Relaxed structures from a DFT study of La on Hf's site in a stack of monoclinic HfO2(010) between TiN(001) electrodes with 3.7 more O per nm²

They can include metastable forms and reference structures, such as a clean host or a free molecule. Learned potentials proposed many of the starting structures, and made any amorphous part.

A periodic cell (Hf55LaN60O120Ti60), relaxed in r2SCAN:
296
Lattice="10.59 0 0 3.6134 10.0883 0 -0.6001 1.0899 30.2853" pbc="T T T"
N 8.744 0.366 0.055
N 4.662 1.226 0.097
N 11.127 2.075 0.092
N 7.01 2.905 0.096
N 2.921 3.771 0.06
N 9.38 4.555 0.119
N 11.783 6.232 0.077
N 7.647 7.107 0.09
N 3.509 7.986 0.067
N 10.003 8.764 0.135
N 5.897 9.677 0.086
N 5.29 5.455 0.154
N 6.71 0.804 2.11
N 2.594 1.657 2.098
N 9.073 2.483 2.105
N 4.959 3.328 2.107
N 11.446 4.167 2.105
N 7.328 5.01 2.137
N 3.223 5.865 2.112
N 9.698 6.672 2.111
N 5.586 7.555 2.102
N 12.058 8.361 2.106
N 7.955 9.213 2.134
N 3.834 10.063 2.099
Ti 8.766 0.373 2.158
Ti 4.654 1.212 2.175
Ti 11.127 2.074 2.153
Ti 7.016 2.92 2.179
Ti 2.899 3.761 2.162
Ti 9.387 4.573 2.177
Ti 5.283 5.447 2.189
Ti 11.758 6.252 2.178
Ti 7.639 7.113 2.185
Ti 3.525 7.979 2.171
Ti 10.003 8.778 2.185
Ti 5.894 9.654 2.166
Ti 2.588 1.657 4.242
Ti 9.078 2.48 4.238
Ti 4.957 3.329 4.233
N 2.905 3.758 4.244
Ti 5.583 7.55 4.229
Ti 12.056 8.38 4.237
N 5.893 9.641 4.249
N 8.761 0.388 4.262
Ti 6.711 0.802 4.255
N 4.649 1.229 4.254
N 11.127 2.072 4.256
N 7.018 2.907 4.262
Ti 11.445 4.168 4.27
N 9.385 4.583 4.263
Ti 7.326 5.001 4.281
N 5.273 5.438 4.263
Ti 3.22 5.866 4.266
N 11.75 6.274 4.26
Ti 9.691 6.683 4.254
N 7.638 7.11 4.258
N 3.526 7.965 4.256
N 10.006 8.789 4.267
Ti 7.954 9.217 4.281
Ti 3.834 10.068 4.274
Ti 4.648 1.243 6.33
Ti 7.024 2.901 6.343
Ti 2.905 3.769 6.325
Ti 9.383 4.57 6.345
Ti 5.276 5.44 6.333
Ti 11.74 6.295 6.343
Ti 7.629 7.095 6.333
Ti 3.52 7.982 6.345
Ti 5.893 9.627 6.336
Ti 8.758 0.388 6.366
N 6.705 0.805 6.413
N 2.59 1.652 6.389
Ti 11.12 2.084 6.356
N 9.078 2.483 6.411
N 4.957 3.336 6.372
N 11.442 4.186 6.404
N 7.324 4.995 6.42
N 3.213 5.879 6.409
N 9.687 6.681 6.409
N 5.582 7.54 6.38
N 12.055 8.382 6.407
Ti 10.015 8.784 6.352
N 7.955 9.217 6.403
N 3.835 10.067 6.413
N 8.749 0.386 8.437
N 4.642 1.224 8.4
N 7.019 2.88 8.398
N 2.912 3.78 8.354
N 5.265 5.445 8.436
N 11.717 6.315 8.446
N 7.619 7.091 8.372
N 3.524 8.003 8.402
N 9.992 8.778 8.44
N 5.904 9.639 8.408
Ti 2.575 1.607 8.544
N 0.555 2.092 8.457
N 9.399 4.557 8.453
Ti 3.25 5.964 8.542
Ti 7.981 9.255 8.518
Ti 6.727 0.883 8.585
Ti 4.856 3.352 8.595
Ti 11.506 4.237 8.585
Ti 7.281 4.913 8.61
Ti 9.627 6.614 8.573
Ti 5.688 7.528 8.64
Ti 3.809 9.995 8.579
Ti 9.152 2.507 8.688
Ti 11.947 8.374 8.717
O 2.419 1.499 10.446
O 4.738 3.25 10.38
O 3.214 6.425 10.444
O 5.779 7.658 10.444
O 1.264 4.224 10.455
O 7.235 4.492 10.499
O 9.241 6.611 10.45
O 8.185 9.303 10.488
O 6.927 1.034 10.562
O 9.389 2.28 10.553
O 11.672 8.593 10.599
O 3.611 9.919 10.561
Hf 0.747 2.443 11.412
Hf 6.212 2.75 11.535
Hf 4.173 8.074 11.493
Hf 9.751 8.31 11.491
Hf 8.728 0.435 11.641
Hf 7.025 10.361 11.826
Hf 2.524 5.318 11.959
Hf 8.056 5.575 12.004
O 4.858 1.512 12.613
O 2.027 1.45 12.834
O 10.118 1.487 12.793
O 3.922 4.26 12.84
O 9.529 6.777 12.842
O 5.61 9.088 12.812
O 1.092 3.991 12.86
O 4.056 6.683 12.883
O 2.882 9.099 12.942
O 10.927 9.279 12.929
O 7.541 1.707 13.007
O 6.542 4.139 13.001
O 8.307 9.137 13.041
O 9.077 4.256 13.069
O 12.123 6.531 13.197
O 6.852 6.622 13.192
Hf 5.233 5.468 14.005
Hf 4.277 10.398 14.005
Hf 9.678 10.503 14.049
Hf 10.567 5.396 14.055
La 2.751 2.996 14.379
Hf 7.886 3.223 14.483
Hf 7.028 8.213 14.495
Hf 12.296 8.19 14.466
O 6.11 2.149 15.112
O 0.766 1.946 15.209
O 10.667 7.137 15.221
O 5.383 7.157 15.215
O 3.119 9.522 15.517
O 5.833 9.64 15.52
O 8.464 9.604 15.54
O 11.088 9.631 15.544
O 9.321 4.521 15.557
O 1.307 4.586 15.61
O 4.151 4.615 15.603
O 6.724 4.556 15.606
O 8.754 2.076 15.924
O 2.699 7.094 15.879
O 8.003 7.132 15.904
O 3.568 2.096 16.228
Hf 10.553 3.127 16.6
Hf 4.383 8.179 16.632
Hf 9.7 8.201 16.628
Hf 5.285 3.158 16.693
Hf 2.657 5.38 17.026
Hf 7.967 5.415 17.073
Hf 7.13 10.428 17.108
Hf 12.388 10.464 17.069
O 5.312 1.382 17.772
O 10.501 1.41 17.756
O 4.35 6.494 17.781
O 9.668 6.479 17.758
O 1.245 3.979 18.111
O 6.542 4.028 18.148
O 5.674 9.053 18.091
O 10.989 9.064 18.09
O 3.896 4.029 18.209
O 9.177 4.019 18.187
O 8.344 9.036 18.201
O 3.024 9.055 18.169
O 1.725 6.449 18.51
O 7.013 6.478 18.527
O 2.607 1.37 18.625
O 7.902 1.415 18.579
Hf 5.295 5.42 19.22
Hf 10.607 5.391 19.197
Hf 4.456 10.45 19.213
Hf 9.784 10.44 19.244
Hf 2.604 3.14 19.647
Hf 12.356 8.167 19.634
Hf 7.904 3.156 19.666
Hf 7.054 8.19 19.651
O 10.637 7.111 20.337
O 0.878 2.075 20.353
O 6.19 2.076 20.377
O 5.35 7.117 20.365
O 4.033 4.54 20.705
O 9.331 4.539 20.702
O 3.193 9.575 20.688
O 8.485 9.587 20.704
O 1.377 4.522 20.771
O 6.675 4.534 20.796
O 5.831 9.563 20.77
O 11.145 9.554 20.77
O 3.528 2.095 21.137
O 8.851 2.088 21.114
O 2.709 7.11 21.088
O 8.004 7.123 21.096
Hf 10.544 3.14 21.8
Hf 5.237 3.153 21.809
Hf 4.397 8.188 21.79
Hf 9.706 8.179 21.792
Hf 2.641 5.396 22.228
Hf 7.942 5.434 22.24
Hf 7.091 10.451 22.228
Hf 12.401 10.466 22.231
O -0.107 1.452 22.998
O 5.145 1.483 23.005
O 4.32 6.491 22.984
O 9.628 6.503 22.99
O 1.217 3.99 23.311
O 3.846 4.011 23.323
O 6.494 4.026 23.339
O 9.173 4.054 23.341
O 5.654 9.042 23.283
O 3.009 9.069 23.305
O 8.31 9.074 23.284
O 10.97 9.059 23.286
O 7.808 1.494 23.609
O 1.638 6.485 23.603
O 2.506 1.393 23.703
O 6.961 6.491 23.653
Hf 9.779 10.45 24.33
Hf 5.284 5.421 24.379
Hf 10.61 5.398 24.39
Hf 4.431 10.38 24.391
Hf 2.623 3.089 24.807
Hf 7.936 3.198 24.799
Hf 7.107 8.22 24.824
Hf 12.387 8.161 24.808
O 6.434 1.923 25.726
O 5.505 6.998 25.662
O 10.79 7.09 25.662
O 1.058 1.807 25.845
O 4.006 4.45 25.788
O 3.254 9.315 25.813
O 8.59 9.52 25.751
O 11.214 9.671 25.846
O 1.361 4.331 25.906
O 9.373 4.562 25.875
O 5.822 9.502 25.876
O 9.054 2.087 26.043
O 2.808 6.781 25.987
O 8.231 7.066 26.022
O 6.701 4.437 26.068
O 3.662 2.013 26.294
Hf 9.79 8.345 26.834
Hf 5.225 3.129 26.948
Hf 4.274 7.979 26.864
Hf 10.505 3.147 27.19
Hf 8.115 5.574 27.349
Hf 7.943 1.044 27.386
Hf 2.55 5.25 27.383
Hf 5.932 10.881 27.398
O 9.887 1.266 28.242
O 11.189 5.063 28.217
O 6.339 2.017 28.291
O 1.726 2.614 28.261
O 8.712 3.764 28.275
O 4.16 4.285 28.316
O 5.028 9.109 28.343
O 11.084 9.361 28.303
O 6.516 6.043 28.37
O 3.063 6.973 28.367
O 9.108 7.239 28.369
O 7.531 10.346 28.381
Ti 10.937 5.275 30.104
Ti 3.149 11.134 30.134
Ti 1.962 2.687 30.244
Ti 8.498 3.646 30.24
Ti 6.623 6.119 30.18
Ti 2.682 7.006 30.248
Ti 5.021 8.715 30.25
Ti 11.406 9.384 30.239
Ti 7.461 10.286 30.182
Ti 6.136 1.936 30.269
Ti 4.344 4.372 30.271
Ti 9.06 7.685 30.251

A periodic cell (Hf55LaN60O120Ti60), relaxed in HSE06:
296
Lattice="10.59 0 0 3.6134 10.0883 0 -0.6001 1.0899 30.2853" pbc="T T T"
Ti 6.75 0.861 0.016
Ti 4.93 3.265 0.018
N 8.737 0.367 0.099
N 4.662 1.228 0.131
N 11.128 2.072 0.126
N 7.009 2.9 0.13
N 2.927 3.764 0.099
N 11.783 6.233 0.106
N 7.644 7.106 0.118
N 3.508 7.984 0.097
N 5.892 9.673 0.126
N 9.385 4.553 0.153
N 5.289 5.458 0.182
N 10.004 8.759 0.165
N 6.71 0.804 2.112
N 2.591 1.653 2.1
N 9.075 2.484 2.106
N 4.958 3.327 2.111
N 11.451 4.167 2.103
N 7.327 5.008 2.14
N 3.224 5.866 2.113
N 9.698 6.666 2.11
N 5.586 7.555 2.103
N 12.055 8.357 2.106
N 7.957 9.21 2.139
N 3.829 10.061 2.1
Ti 8.766 0.37 2.195
Ti 4.654 1.206 2.205
Ti 11.124 2.074 2.187
Ti 7.021 2.924 2.209
Ti 2.897 3.763 2.194
Ti 9.394 4.578 2.211
Ti 5.281 5.452 2.216
Ti 11.762 6.247 2.21
Ti 7.64 7.111 2.212
Ti 3.518 7.978 2.204
Ti 10.008 8.769 2.214
Ti 5.886 9.646 2.199
Ti 2.593 1.654 4.243
Ti 9.074 2.475 4.237
Ti 4.956 3.321 4.234
N 2.908 3.755 4.245
Ti 5.59 7.549 4.232
Ti 12.053 8.384 4.239
N 5.894 9.64 4.249
N 8.759 0.388 4.262
Ti 6.704 0.803 4.252
N 4.649 1.228 4.255
N 11.128 2.069 4.257
N 7.017 2.905 4.263
Ti 11.449 4.161 4.263
N 9.384 4.583 4.263
Ti 7.317 4.997 4.275
N 5.274 5.435 4.262
Ti 3.23 5.86 4.261
N 11.75 6.272 4.26
Ti 9.681 6.686 4.251
N 7.636 7.11 4.257
N 3.526 7.963 4.256
N 10.003 8.79 4.267
Ti 7.952 9.223 4.276
Ti 3.837 10.069 4.268
Ti 8.759 0.386 6.329
Ti 4.649 1.246 6.301
Ti 11.118 2.086 6.32
Ti 7.032 2.907 6.311
Ti 2.899 3.775 6.296
Ti 9.389 4.568 6.312
Ti 5.275 5.438 6.304
Ti 11.733 6.296 6.308
Ti 7.634 7.084 6.303
Ti 3.51 7.974 6.308
Ti 10.017 8.78 6.318
Ti 5.888 9.621 6.303
N 6.706 0.806 6.409
N 2.589 1.65 6.385
N 9.081 2.483 6.406
N 4.955 3.335 6.365
N 11.444 4.186 6.399
N 7.324 4.991 6.415
N 3.212 5.882 6.406
N 9.686 6.678 6.404
N 5.583 7.538 6.373
N 12.05 8.38 6.405
N 7.955 9.215 6.398
N 3.833 10.063 6.408
N 2.911 3.784 8.326
N 7.621 7.088 8.339
N 8.75 0.385 8.397
N 4.642 1.219 8.367
N 0.56 2.086 8.409
N 7.023 2.879 8.366
N 9.4 4.557 8.422
N 5.265 5.441 8.403
N 11.716 6.312 8.414
N 3.519 8 8.361
N 9.985 8.781 8.399
N 5.903 9.642 8.371
Ti 2.56 1.587 8.512
Ti 3.254 5.974 8.521
Ti 9.611 6.6 8.546
Ti 7.995 9.266 8.487
Ti 3.794 9.974 8.548
Ti 6.74 0.9 8.551
Ti 4.841 3.353 8.556
Ti 11.521 4.252 8.558
Ti 7.276 4.898 8.581
Ti 5.7 7.526 8.589
Ti 9.171 2.509 8.652
Ti 11.93 8.369 8.671
O 4.755 3.236 10.336
O 2.4 1.486 10.415
O 1.268 4.224 10.419
O 3.214 6.426 10.412
O 9.241 6.619 10.415
O 5.773 7.666 10.387
O 6.949 1.052 10.518
O 9.42 2.272 10.505
O 7.247 4.495 10.468
O 11.649 8.596 10.55
O 8.192 9.314 10.457
O 3.586 9.879 10.508
Hf 0.76 2.455 11.394
Hf 6.224 2.751 11.503
Hf 4.192 8.072 11.465
Hf 9.75 8.312 11.46
Hf 8.736 0.428 11.6
Hf 7.035 10.374 11.801
Hf 2.532 5.324 11.939
Hf 8.059 5.575 11.981
O 4.884 1.507 12.579
O 10.137 1.469 12.744
O 2.047 1.465 12.823
O 1.094 4.005 12.834
O 3.911 4.256 12.837
O 4.064 6.668 12.842
O 9.534 6.774 12.807
O 5.613 9.102 12.778
O 2.891 9.094 12.92
O 10.93 9.286 12.896
O 7.549 1.711 12.98
O 6.545 4.143 12.976
O 8.304 9.143 13.021
O 9.076 4.267 13.061
O 12.13 6.527 13.189
O 6.854 6.62 13.175
Hf 10.565 5.404 14.043
Hf 5.233 5.464 13.988
Hf 4.285 10.402 13.984
Hf 9.686 10.506 14.026
La 2.727 3.017 14.379
Hf 12.3 8.192 14.447
Hf 7.883 3.224 14.467
Hf 7.032 8.21 14.479
O 6.126 2.144 15.099
O 0.76 1.95 15.191
O 10.666 7.143 15.201
O 5.381 7.157 15.192
O 9.318 4.518 15.548
O 3.125 9.521 15.497
O 5.837 9.629 15.505
O 8.471 9.595 15.524
O 11.095 9.625 15.528
O 6.722 4.549 15.596
O 1.301 4.584 15.605
O 4.147 4.61 15.593
O 8.757 2.079 15.915
O 2.7 7.099 15.871
O 8.003 7.134 15.896
O 3.588 2.081 16.187
Hf 10.546 3.125 16.594
Hf 4.384 8.177 16.62
Hf 9.701 8.2 16.619
Hf 5.283 3.153 16.681
Hf 2.658 5.388 17.022
Hf 7.966 5.417 17.065
Hf 7.135 10.429 17.098
Hf 12.39 10.467 17.059
O 5.301 1.386 17.774
O 10.494 1.412 17.751
O 4.348 6.494 17.772
O 9.665 6.479 17.75
O 1.24 3.988 18.109
O 6.538 4.034 18.142
O 5.674 9.06 18.084
O 10.988 9.073 18.083
O 3.891 4.034 18.201
O 9.173 4.028 18.186
O 8.344 9.042 18.196
O 3.024 9.063 18.162
O 1.721 6.451 18.51
O 7.009 6.476 18.525
O 2.597 1.377 18.607
O 7.896 1.416 18.572
Hf 5.295 5.422 19.218
Hf 10.606 5.396 19.198
Hf 9.786 10.444 19.244
Hf 4.458 10.453 19.21
Hf 2.601 3.138 19.645
Hf 12.355 8.168 19.634
Hf 7.902 3.154 19.666
Hf 7.054 8.187 19.651
O 10.64 7.116 20.338
O 0.883 2.075 20.355
O 6.196 2.077 20.38
O 5.352 7.12 20.363
O 4.033 4.533 20.706
O 9.331 4.533 20.707
O 3.194 9.57 20.687
O 8.487 9.579 20.705
O 1.379 4.516 20.778
O 6.675 4.527 20.801
O 5.834 9.559 20.77
O 11.146 9.55 20.774
O 3.534 2.094 21.137
O 8.854 2.09 21.119
O 2.711 7.112 21.093
O 8.006 7.123 21.104
Hf 10.545 3.138 21.809
Hf 5.236 3.152 21.817
Hf 4.396 8.187 21.795
Hf 9.704 8.177 21.801
Hf 2.643 5.399 22.236
Hf 7.945 5.434 22.248
Hf 7.094 10.454 22.235
Hf 12.403 10.47 22.238
O -0.108 1.451 23.004
O 5.147 1.48 23.011
O 4.322 6.49 22.988
O 9.629 6.499 22.996
O 1.217 3.995 23.326
O 3.846 4.018 23.336
O 5.656 9.05 23.289
O 3.01 9.075 23.311
O 8.311 9.079 23.294
O 10.97 9.069 23.294
O 6.496 4.03 23.352
O 9.173 4.059 23.359
O 7.813 1.492 23.632
O 1.64 6.482 23.621
O 2.509 1.395 23.718
O 6.962 6.489 23.67
Hf 9.782 10.453 24.348
Hf 5.284 5.423 24.392
Hf 10.609 5.398 24.41
Hf 4.437 10.383 24.405
Hf 2.621 3.09 24.827
Hf 7.938 3.197 24.821
Hf 7.107 8.216 24.836
Hf 12.386 8.16 24.818
O 5.5 7 25.676
O 10.787 7.095 25.671
O 6.436 1.922 25.753
O 4.01 4.45 25.806
O 3.257 9.311 25.815
O 8.593 9.513 25.761
O 1.064 1.804 25.866
O 1.362 4.327 25.934
O 9.373 4.564 25.899
O 5.818 9.495 25.892
O 11.208 9.664 25.869
O 2.803 6.792 26.017
O 9.047 2.1 26.084
O 6.7 4.432 26.089
O 8.224 7.076 26.056
O 3.663 2.023 26.318
Hf 4.272 7.985 26.883
Hf 9.785 8.341 26.855
Hf 5.225 3.137 26.977
Hf 10.503 3.146 27.233
Hf 7.932 1.043 27.408
Hf 2.55 5.258 27.407
Hf 8.109 5.576 27.378
Hf 5.949 10.878 27.414
O 9.856 1.271 28.288
O 6.346 2.031 28.324
O 1.709 2.576 28.303
O 8.727 3.788 28.318
O 4.147 4.277 28.345
O 11.214 5.052 28.262
O 11.075 9.367 28.336
O 6.526 6.022 28.42
O 3.066 6.972 28.399
O 9.112 7.235 28.397
O 5.024 9.113 28.368
O 7.527 10.359 28.431
Ti 10.956 5.276 30.149
Ti 6.609 6.117 30.225
Ti 7.476 10.283 30.225
Ti 3.129 11.126 30.171
Ti 1.946 2.666 30.277
Ti 8.511 3.665 30.273
Ti 2.697 7.018 30.277
Ti 9.056 7.669 30.277
Ti 5.028 8.727 30.271
Ti 11.389 9.368 30.263
